{"formula": "(001) CuAg2Co2 surface", "sg": "C2/m", "case": "d_slab = 11.0 Å", "xc": "hybrid DFT (HSE06)", "density of states N(E) averaged over approximately EF ± 0.2 eV [states/eV per atom]": 0.254, "spin polarization near the Fermi level [%]": -17.70, "max. atomic spin moment ms [μ_B]": 2.042}